According to HSE06 on r2SCAN geometries, an O atom (bonded to 3 In and 1 Zn; 3.28 Å from the defect) at interstitial H (charge +1; as a hydroxyl; nearest metals In at 2.5 Å, In at 2.6 Å, In at 2.7 Å, Zn at 2.9 Å and Ga at 3.2 Å) in low-density amorphous InGaZnO₄ (4.75 g/cm³) (remark: such values missed their lab check; a learned potential made the glass) has a quadrupole coupling C_Q of ¹⁷O of 3.35 MHz.